Calculated properties

At the r2SCAN+rVV10 level, the etch step (*Ge)(*Si)SiF2 + HF(g) → (*Si)SiF3 + *GeH (HF breaking the Si-Ge back bond; once the site has reacted with 1 HF) on Si₀.₅Ge₀.₅(100) (2×1) reconstruction with one H on each atom of the dimers (starting site geometry: one Si bound to F (1.60 Å), F (1.60 Å), Si (2.35 Å) and Ge (2.38 Å), cell area: 1.22 nm²) (remark: not checked against measurements; one random arrangement of the alloy) shows a pre-reaction adsorption energy, negative for a bound state of -0.20 eV and an energy of the product relative to the separated reactants of -1.12 eV.

At the RPBE//r2SCAN+rVV10 level, the etch step (*O)3SiF + PF3(g) → (*O)2SiF2 + *OPF2 (PF3 breaking the Si-O back bond) on amorphous SiO2 with 4.1 OH per nm² (at the Si that starts bonded to F at 1.58, O at 1.60, O at 1.61 and O at 1.63 Å, whose 1.63 Å bond breaks, 1.45 nm² cell) (remark: not checked against measurements; one patch of a glass that a learned potential made; one site of one small amorphous model; the reference surface relaxed to a lower form; the surface is metastable, as it has a lower form) shows a pre-reaction adsorption energy (negative = favorable) of 0.28 eV and an energy change on forming the product from the separated reactants of -0.70 eV.

According to RPBE//r2SCAN+rVV10, the etch step (*Si)GeF3 + F2(g) → *SiF + GeF4(g) (F2 breaking the last Ge-Si back bond; once the site has reacted with 2 F2; Ge in place of the reacting Si atom) on Si(100)(2×1)-F, one F atop each dimer atom (periodic surface cell, 1.18 nm² in area) (remark: not checked against measurements) has a pre-reaction adsorption energy, negative for a bound state of 0.13 eV and an energy of reaction between the separated reactants and the separated products of -6.51 eV.